Formula, Space group, Case, Theory, Remark, Result
In6Se3S2, C2/m, "neutral Se vacancy (6-fold site), 33-atom cell, from the pure elements", MS-PBEl, doubtful: it includes the strain energy of another functional's geometry, ΔEf 2.0 eV
CrCuAl₂, "P4/mmm, #123", "Mn replacing Cr, 1 of 8 replaced", HSE06, -, electronic DOS in a window of about ±0.4 eV centered on the Fermi energy 0.286 states/eV per atom; spin polarisation near the Fermi level 1.51 %; maximum site-projected spin moment 3.638 μ_B
In₅Bi, "R32, #155", "neutral O interstitial defect, In-rich environment, 24 atoms per supercell", LDA, doubtful: it includes the strain energy of another functional's geometry, ΔEf -2.3 eV
Ba₂ZnSi₃, "Fmmm, #69", "Al replacing Zn, 1 of 4 replaced", r2SCAN, -, electronic DOS in a window of about ±0.4 eV centered on the Fermi energy 0.400 states/eV per atom
TaNb₂N₃, "P3̄m1, #164", "O replacing N (site 4 of 4), 1 of 24 replaced", PBEsol, -, substitution energy -0.6 eV
Ti₂VAu, "P4/mmm, #123", "Ni replacing Au, 1 of 8 replaced", r2SCAN+rVV10, -, electronic DOS in a window of about ±0.4 eV centered on the Fermi energy 1.101 states/eV per atom
K₂NaIrH₆, "Fm3̄m, #225", "(110) surface plane, slab thickness = 5.7 Å", HSE06, -, CBM depth below vacuum 1.5 eV
NbAu₂, "P6/mmm, #191", "(112̄0) surface plane, slab thickness = 6.9 Å", r2SCAN, -, work function 5.1 eV
Ca₄GaP, "P4/mmm, #123", "Al replacing Ga, with 12.5% aluminum", mBEEF, -, electronic DOS in a window of about ±0.4 eV centered on the Fermi energy 0.386 states/eV per atom
Nb₂Pt₂Ag₃Pd₅, "Cm, #8", -, HSE06, -, ΔEf -0.3 eV/atom
In₃Ga₂Al₂Sb₇, "Cm, #8", "neutral Sb vacancy defect (site 5 of 7), 42-site supercell, all Δμ = 0 relative to the elemental phases", HSE06, doubtful: it includes the strain energy of another functional's geometry, ΔEf 2.8 eV
LaPtAs, "P6̄m2, #187", "Hf replacing La, 1 of 12 replaced", PET-MAD-S 1.6 (machine-learned potential), -, substitution energy 1.6 eV
SrS3, P-421m, -, r2SCAN+D4, -, electron effective mass 0.62 m0
Np, "P4/nmm, #129", "(100) surface plane, slab thickness = 4.6 Å", PBEsol, -, work function 3.6 eV
MgSc₅Ni₄, "P4/mmm, #123", "(110) surface plane, slab thickness = 4.5 Å", HSE06, -, computed band gap Eg 0.0 eV
LiCaGaF₆, "P312, #149", "(112̄0) surface plane, slab thickness = 7.6 Å", r2SCAN, -, CBM depth below vacuum 2.7 eV
SrCuSb, P63/mmc, "Lu substituting for Sr, 12.5% Lu", BLYP, -, electronic DOS in a window of about ±0.4 eV centered on the Fermi energy 0.339 states/eV per atom
ScAu₂Zn₂Ga, "P3̄m1, #164", -, HSE06, -, electronic DOS in a window of about ±0.2 eV centered on the Fermi energy 0.287 states/eV per atom
Co₃Ni, "I4/mmm, #139", -, BLYP, -, electronic DOS in a window of about ±0.2 eV centered on the Fermi energy 1.006 states/eV per atom; mean carrier speed at the Fermi energy 3.151 10⁵ m/s; spin polarisation near the Fermi level -70.83 %; maximum site-projected spin moment 1.606 μ_B
Na₂PbMnCl₆, "R3, #146", "Cr replacing Mn, 1 of 4 replaced", DD-RSH-CAM, -, total magnetization of the cell 19 μ_B; maximum site-projected spin moment 4.678 μ_B
MgSc₂Ru₄Al, "P4/mmm, #123", -, r2SCAN, -, cell parameter a 4.406 angstrom; c-axis lattice parameter 6.251 angstrom
Ru₇SSi₈, "P1, #1", dopants far apart, r2SCAN, -, shortest S–S distance 3.399 angstrom
MgZn2-type Mg₂Eu, -, "(101̄0) surface plane, slab thickness = 10.8 Å", HSE06, -, work function 3.0 eV
NbMoCr₂N₂, "P4mm, #99", "neutral Nb-on-Cr antisite (site 2 of 2), 24-atom host supercell", LAK, -, electronic DOS in a window of about ±0.4 eV centered on the Fermi energy 0.392 states/eV per atom
ordered Sn₀.₃₇₅Si₀.₁₂₅Ge₀.₅, "Amm2, #38", "neutral Ge-on-Si antisite, 32-site supercell, all Δμ = 0 relative to the elemental phases", r2SCAN, -, ΔEf -0.2 eV
MoPt₃Ni₃, "P6₃/m, #176", "(0001) surface plane, slab thickness = 10.7 Å", r2SCAN, -, work function 5.3 eV
Zr₄InC₂S, "P6̄m2, #187", -, PBEsol, -, bulk elastic modulus 147 GPa
MoRu, "C2, #5", "(100) surface plane, slab thickness = 10.5 Å", PBEsol, -, electronic DOS in a window of about ±0.2 eV centered on the Fermi energy 1.033 states/eV per atom
Au₃Ag₂In₂, "C2/m, #12", "(100) surface plane, slab thickness = 11.8 Å", BEEF-vdW, doubtful: it includes the strain energy of another functional's geometry, surface energy per unit area 0.5 J/m²
Sc4Pd2AuIn, R-3m, -, MACE-MPA-0 (machine-learned potential), -, ΔEf -0.7 eV/atom
CaMg2La, Fm-3m, "neutral Ca vacancy, 32-atom cell", r2SCAN, -, electronic DOS in a window of about ±0.4 eV centered on the Fermi energy 0.850 states/eV per atom
K2NiF4-type Ca₂SiO₄, "I4/mmm, #139", "(100) surface plane, slab thickness = 8.9 Å", LDA, -, ionisation energy 4.2 eV